compound; case; method; remark; result
MgAl2O4 with an amorphous structure; reaction Mg-O + H2O → Mg-OH + H-O of one molecule with one Mg-O bond, attack at Mg in 5-fold O coordination, breaking a typical 2.2 Å bond to O, which has 2 Al and 2 Mg nearest neighbors and bond angles of 90°, 95° and 106° with that bond; r2SCAN+rVV10; "a learned potential made the glass; other bonds change too"; "zero-point contribution to the precursor-state energy (referenced to the gas-phase molecule and pristine glass) 0.13 eV; ΔE_ZPE at the TS (vs. free gas + empty glass) 0.09 eV; zero-point contribution to the energy of reaction (referenced to the isolated molecule and pristine glass) 0.16 eV"
organosilicate glass (SiCOH) with CH3/Si = 2/3 (Si27C18O45H54 model); reaction Si-CH3 + H2S → Si-SH + CH4 of one molecule with one Si-CH3 bond, scission of one 1.83 Å bond chosen for its low-lying transition state, with 3 O and 1 C around the attacked silicon and 3 H and 1 Si around the leaving carbon, whose other bonds lie 111°, 111° and 111° from it; r2SCAN+rVV10; the glass is a bond-switching model; "zero-point contribution to the precursor-state energy (referenced to the gas-phase molecule and pristine glass) 0.07 eV; ΔE_ZPE at the TS (vs. free gas + empty glass) 0.02 eV; ΔZPE of reaction (free gas + empty glass → reacted glass + gas-phase by-product) 0.08 eV"
amorphous SiN:H network in which H makes up 20% of the atoms (Si44N62H26 cell); reaction Si-H + HBr → Si-Br + H2 of one molecule with one Si-H bond, single site chosen for low TS energy, bond length: 1.48 Å, attacked Si coordination: H 1.48 Å, N 1.74 Å, N 1.75 Å, N 1.78 Å, leaving H coordination: 1 Si; r2SCAN+rVV10; the glass is a bond-switching model; "zero-point contribution to the precursor-state energy (referenced to the gas-phase molecule and pristine glass) 0.05 eV; ΔE_ZPE at the TS (vs. free gas + empty glass) 0.02 eV; ΔZPE of reaction (free gas + empty glass → reacted glass + gas-phase by-product) -0.10 eV"
organosilicate glass (SiCOH) with one methyl group to three Si (modelled as Si30C10O55H30); reaction Si-O + H2O → Si-OH + H-O of one molecule with one Si-O bond, at one 1.6 Å bond picked as typical, with the attacked Si bonded to 4 O, and the leaving O to 2 Si at an angle of 145° to the bond; r2SCAN+rVV10; the glass is a bond-switching model; "zero-point contribution to the precursor-state energy (referenced to the gas-phase molecule and pristine glass) 0.08 eV; ΔE_ZPE at the TS (vs. free gas + empty glass) 0.01 eV; zero-point contribution to the energy of reaction (referenced to the isolated molecule and pristine glass) 0.12 eV"
amorphous HfO2; reaction Hf-O + CH3OH → Hf-OCH3 + H-O of one molecule with one Hf-O bond, at one 2.2 Å bond picked as typical, with the attacked Hf bonded to 8 O, and the leaving O to 3 Hf at angles of 103° and 144° to the bond; r2SCAN+rVV10; "a learned potential made the glass; other bonds change too"; zero-point contribution to the precursor-state energy (referenced to the gas-phase molecule and pristine glass) 0.17 eV
hydrogenated amorphous silicon carbonitride (SiCN:H) with 39% H (modelled as Si36N22C28H54); reaction Si-N + H2O → Si-OH + H-N of one molecule with one Si-N bond, at one 1.77 Å bond picked for a low transition state, with the attacked Si bonded to 2 N and 2 C, and the leaving N to 1 H and 2 Si at angles of 116° and 118° to the bond; r2SCAN+rVV10; the glass is a bond-switching model; "zero-point contribution to the precursor-state energy (referenced to the gas-phase molecule and pristine glass) 0.08 eV; zero-point contribution to the energy of reaction (referenced to the isolated molecule and pristine glass) 0.15 eV"
hydrogenated amorphous silicon carbonitride (SiCN:H) with 21% H (modelled as Si46N32C26H28); reaction Si-N + H2O → Si-OH + H-N of one molecule with one Si-N bond, at one 1.81 Å bond picked as typical, with the attacked Si bonded to 3 N and 1 C, and the leaving N to 3 Si at angles of 113° and 121° to the bond; r2SCAN+rVV10; "the glass is a bond-switching model; other bonds change too; this glass's gap and easiest reactions may be those of defects"; "zero-point contribution to the precursor-state energy (referenced to the gas-phase molecule and pristine glass) 0.11 eV; zero-point contribution to the energy of reaction (referenced to the isolated molecule and pristine glass) 0.16 eV"
B- and P-doped silica glass with B:P:Si = 3:2:14 (simulated as Si28B6P4O75); reaction B-O + HCl → B-Cl + H-O of one molecule with one B-O bond, at a representative 1.35 Å B–O bond, attacked B coordinated by 3 O, leaving O by 1 B and 1 Si, B–O–Si angle 142°; r2SCAN+rVV10; the glass is a bond-switching model; "zero-point contribution to the precursor-state energy (referenced to the gas-phase molecule and pristine glass) 0.05 eV; zero-point contribution to the energy of reaction (referenced to the isolated molecule and pristine glass) 0.13 eV"
glassy phosphosilicate network of composition Si32P4O74 with 0.125 P atoms per Si; reaction P=O + NH3 → P(NH2)-OH of one molecule with one P=O bond, at one 1.45 Å bond picked for a low transition state and for a low product, with the attacked P bonded to 4 O, and the double bond's O to 1 P; r2SCAN+rVV10; "the glass is a bond-switching model; other bonds change too"; zero-point contribution to the precursor-state energy (referenced to the gas-phase molecule and pristine glass) 0.18 eV
InGaZnO4 with an amorphous structure; reaction Ga-O + H2 → Ga-H + H-O of one molecule with one Ga-O bond, one site chosen for a low-lying TS, bond length 1.89 Å, attacked Ga neighbors: 5 O, leaving O neighbors: 2 Ga + 1 Zn, angles to the bond: 96°, 149°; r2SCAN+rVV10; "a learned potential made the glass; other bonds change too"; zero-point contribution to the precursor-state energy (referenced to the gas-phase molecule and pristine glass) 0.18 eV
amorphous organosilicate dielectric (SiCOH) containing one -CH3 group per silicon atom (simulated as Si22C22O33H66); reaction Si-CH3 + HCl → Si-Cl + CH4 of one molecule with one Si-CH3 bond, attack on Si bonded to 3 O and 1 C, cleaving one typical 1.84 Å bond to C that carries 3 H and 1 Si, at 109°, 112° and 112° to that bond; r2SCAN+rVV10; the glass is a bond-switching model; "zero-point contribution to the precursor-state energy (referenced to the gas-phase molecule and pristine glass) 0.05 eV; ΔE_ZPE at the TS (vs. free gas + empty glass) 0.06 eV; ΔZPE of reaction (free gas + empty glass → reacted glass + gas-phase by-product) 0.08 eV"
a-Si:H (10% H, H12Si108 cell); reaction Si-Si + NH3 → Si-NH2 + H-Si of one molecule with one Si-Si bond, for cleavage of one 2.49 Å bond selected for a low saddle-point energy, between the attacked Si (bonded to 4 Si) and the leaving Si (bonded to 4 Si, at 82°, 111° and 132° to the bond); r2SCAN+rVV10; "a learned potential made the glass; some cells of the glass have a lower form"; "zero-point contribution to the precursor-state energy (referenced to the gas-phase molecule and pristine glass) 0.06 eV; zero-point contribution to the energy of reaction (referenced to the isolated molecule and pristine glass) -0.02 eV"